DFT results

optB88-vdW//rev-vdW-DF2 gives the elementary step CH2CHCH* → CHCHCH* + H* on the Ni-terminated (100) surface of δ-Ni2Si (axes b < a < c) (remark: the same calculation in rev-vdW-DF2 missed its lab check) an Ea from the adsorbed reactant of 0.60 eV.
DD-PBE0 gives O2 as a molecular interstitial in an amorphous oxide with cation composition Ga:Zn = 5:1 (vs. gas-phase O2, Fermi level set to the CB edge, site by a void, relaxed structure for q = 0: triplet O2, zero metal coordination on each O) (remark: a learned potential made the glass; not checked against measurements, and a related check on crystals missed; without dispersion; one site in one model) an E_form, charge state 0 of 1.04 eV, an E_form, charge state -1 of -0.48 eV and an E_form, charge state -2 of -1.91 eV.
r²SCAN+rVV10 gives the etch step *NH2 + *NH → *N + NH3(g) (NH3 forming from NH2 and a neighbouring NH; once the site has reacted with 3 HCl) on adsorbate-free TiN(100) (surface unit cell of 1.16 nm²) (remark: not checked against measurements; a higher saddle may lie on the way; its electronic state is in doubt; the initial surface may have a lower form; the saddle covers only a later part of the step) an activation energy from the initial state of 0.22 eV and a maximum energy climb along the path through desorption, from any state to a later one of 1.35 eV.
rev-vdW-DF2 gives the TS for inward diffusion of H at Si-terminated NiSi2(111) (the most weakly bound atom of an adsorbed layer of 9.8 H atoms/nm² (5 per cell), with the others left on the surface, between its most stable site up to 2.58 Å deep and that 2.58 to 5.16 Å deep) a z(H) − z(top atoms of clean surface) of -3.64 Å, a distance between H and the closest Ni atom of 1.58 Å, a distance between H and the closest Si atom of 1.65 Å, a nearest-neighbor H–H distance between this atom and the rest of the layer of 5.33 Å and a Bader charge on H of -0.58 e.